DFT results

r2SCAN predicts that an O atom (bonded to 3 In; 3.04 Å from the defect) at interstitial H (charge +1; as a hydroxyl; nearest metals In at 2.6 Å, In at 2.7 Å, In at 2.8 Å, Ga at 3.0 Å and In at 3.2 Å) in amorphous In-Ga-Zn oxide (In:Ga:Zn = 10:1:1) (remark: not checked against measurements; a learned potential made the glass; without the cell's charged background, about 0.2 eV higher per unit of positive charge; with the core hole its sign may differ) has an initial-state chemical shift of the O 1s binding energy from its mean in the defect-free film of -0.19 eV and an O 1s BE shift (initial state only, same atom, defective minus pristine) of 0.11 eV.
HSE06-D3(BJ)//r²SCAN+rVV10 gives the etch reaction LiF(s) + C2H6(g) → Li(C2H5)(g) + HF(g) of bulk LiF (space group Fm-3m) (remark: only r2SCAN+rVV10 has a lab check's verdict) a ΔE_overall per atom removed of 5.88 eV.
HSE06 ΔSCF on r²SCAN geometries predicts that C on O's site in β-Ga2O3 (space group C2/m) (charge -2, on the O site with 4 Ga at 1.87 to 2.07 Å, atom: Ga with 1 C at 1.92 Å and 5 O at 1.97 to 2.32 Å, 1.9 Å from the defect) (remark: such values missed their lab check, which had only other elements) has a Ga 2p BE shift referenced to the same crystallographic site in the pristine host of -1.63 eV and a Ga 2p XPS chemical shift vs. the mean of all gallium sites in the defect-free crystal of -1.68 eV.
ωB97M-V/C-PCM//B3LYP-D4 gives the aqueous cleavage of the Si-As bond of SiH2(OH)-AsH2 (a cluster model of arsenic-doped silicon) by F⁻ (3 further explicit waters, etchant at 1 mol/L, associative path) (remark: this method missed its lab check) a Gibbs free energy of activation ΔG‡ at 25 °C for the greatest climb from the reactants or any previously reached minimum of 36.3 kJ/mol and a log10 k (Eyring, per bond, k in s⁻¹, 25 °C, 1 M etchant) of 6.4.
r2SCAN gives Ta3AlC2 MAX phase (r2SCAN lattice parameters and atomic positions) a ρ₀λ product along a (constant mean free path approximation) of 72.5 ×10⁻¹⁶ Ω m², a ρλ along the c axis at constant λ of 94.2 ×10⁻¹⁶ Ω m² and a ρ·λ (constant-MFP model, with ρ taken as 3/Tr σ) of 78.6 ×10⁻¹⁶ Ω m².
HSE06 gives N_{O} in zircon-type ZrSiO4 (charge 0, spin 1/2, about Cs symmetry, nucleus: Zr with 7 O at 2.13 to 2.33 Å and 1 N at 2.28 Å, 2.28 Å from the atom with the most spin) (remark: the isotropic part is numerically unsure by about 3 MHz; the isotropic part lacks core polarization) a zirconium-91 principal hyperfine coupling (smallest in magnitude) of 8.42 MHz, an intermediate-magnitude principal value of the ⁹¹Zr hyperfine tensor of 8.57 MHz and an A(⁹¹Zr) principal value (largest in magnitude) of 9.88 MHz.
rev-vdW-DF2//r²SCAN+rVV10 gives the reaction C2F3O2* → C2F3O* + O* at a full inhibitor layer of CF3COOH (bound by CF3COOH → C2O2F3* + ½ H2; 6.1 per nm²) on Cu(111) (clean surface) (1.48 nm² of surface per supercell) (remark: r2SCAN+rVV10 missed its lab check on layers' densities and losses; other bonds change too) a reaction barrier of 2.30 eV.
PBEsol gives anatase-structured TiO2 ((001) thin film, -3% in-plane biaxial strain, I41/amd, ideal anatase cell setting with a ≤ b) (remark: the same calculation in r2SCAN+rVV10 missed its lab check; r2SCAN+rVV10 missed a lab check of how strain shifts anatase's soft mode) a frequency of the soft mode polarized along a of 263 cm-1, a soft phonon frequency for polarization along b of 263 cm-1, a soft phonon frequency for polarization along c of 322 cm-1, a proportion of the ionic dielectric response along a arising from the soft phonon of 0.55, a relative weight of the soft mode in the phonon part of the permittivity (E ∥ b) of 0.55 and a proportion of the ionic dielectric response along c arising from the soft phonon of 1.
r2SCAN predicts that a Zn atom (bonded to 4 O; 3.22 Å from the defect) at interstitial H (charge -1; as H on metal; nearest metals Ga at 1.6 Å, Zn at 1.8 Å, Ga at 2.9 Å, Ga at 3.2 Å and Zn at 3.2 Å) in amorphous Ga-Zn-O with Ga:Zn = 2:1 (remark: not checked against measurements; a learned potential made the glass; usually not the lowest form at this charge; includes a lasting rearrangement of the glass; without the cell's charged background, about 0.2 eV higher per unit of positive charge; with the core hole its sign may differ) has an initial-state chemical shift of the Zn 1s binding energy from its mean in the defect-free film of -0.33 eV and a Zn 1s BE shift (initial state only, same atom, defective minus pristine) of 0.07 eV.
BEEF-vdW on rescaled rev-vdW-DF2 geometries gives substitutional Cl at the Ni site 3.8 Å below the Si-terminated NiSi2(111) surface (Cl displaced from the lattice site after relaxation) (remark: the same calculation in rev-vdW-DF2 missed its lab check on pure metals) a substitution energy with Cl referenced to HCl(g) − ½ H2(g) and Ni to ferromagnetic bulk Ni of 5.36 eV.
PBE0-D3(BJ) gives the gas-phase reaction ZnCl(NHEt) → ZnCl(NH2) + C2H4 a transition-state imaginary wavenumber (magnitude) of 1188 cm-1, a r‡(C···H), breaking of 1.701 Å, a r‡(N···C), breaking of 1.562 Å and a forming N-H bond length in the transition state of 1.155 Å.
LC-ωPBE-D3(BJ)/SMD//B3LYP-D4 gives the cleavage of the Ga–P bond by aqueous OH⁻ in the Ga(OH)2(H2O)-PH2 cluster model of GaP (hydrolysis in 1 M etchant with 2 extra explicit solvent waters) (remark: this method missed its lab check; the metal has fewer neighbors than in many solids, so may react far more easily than its film; the metal may hold too few waters; ωB97M-V's barriers on metals are below measured ones) a Gibbs free energy of activation ΔG‡ at 25 °C for the greatest climb from the reactants or any previously reached minimum of 99.5 kJ/mol and a log10 k (Eyring, per bond, k in s⁻¹, 25 °C, 1 M etchant) of -4.6.
transition-state theory on rev-vdW-DF2//r²SCAN+rVV10 predicts that the reaction OH* + HexSH → C6H13S* + H2O (HexSH = hexanethiol) on SiOCH, modeled as methylated amorphous SiO2 with 2.8 Si-CH3 and 1.4 OH per nm² (A = 1.45 nm², P = 10 Pa) (remark: not checked against measurements; one patch of a glass that a learned potential made; the slab may have a lower form) has an Arrhenius activation energy for desorption of the gaseous product at 250 °C of 0.22 eV and a log10 of the desorption rate constant of the gaseous product in s⁻¹ at 250 °C of 12.3.
PBE0-D3(BJ)//ωB97X-D3(BJ) gives the gas-phase dissociative electron attachment e⁻ + GeMe3(NC4H8) → GeMe3 + NC4H8⁻ (ligand: pyrrolidino) (remark: not checked against measurements) a thermochemical onset at 0 K of 2.63 eV.
CCSD(T)//ωB97X-D3(BJ) gives the gas-phase dissociative electron attachment e⁻ + SnH3(NMe2) → SnH3⁻ + NMe2 (remark: not checked against measurements) a thermochemical onset at 0 K of 0.74 eV.
r²SCAN+rVV10 predicts that layered hexagonal GaN alloyed with Sr and Sn (8.33% and 8.33% of the cation sublattice, respectively), flat layers imposed (no applied stress, one SQS realization with cell contents Ga40Sr4Sn4N48) has an effective coordination number of Ga of 3.6, an average first-shell bond length of Ga of 1.961 Å, an effective coordination number of Sr of 4.7, an average first-shell bond length of Sr of 2.372 Å, an effective coordination number of Sn of 4.7 and an average first-shell bond length of Sn of 2.114 Å.